Calculated properties

r2SCAN meta-GGA predicts that O vacancy with added H near the amorphous Al2O3/amorphous InGaZn4O7 interface (2.2 Å from interface 1 on the amorphous InGaZn4O7 side) (remark: one site in one model; a lower structure may be missing; the passivant doesn't stay bonded at the defect; includes a wider rearrangement of the stack; its depth differs with its charge; not checked against measurements) has a binding energy versus interstitial H 6.9 Å into amorphous InGaZn4O7, positive if bound, p-type limit with EF at the a-InGaZn4O7 VBM of -0.66 eV and an Eb (positive if bound) vs. interstitial H 6.9 Å into amorphous InGaZn4O7, EF at mid-gap of amorphous InGaZn4O7 of -0.66 eV.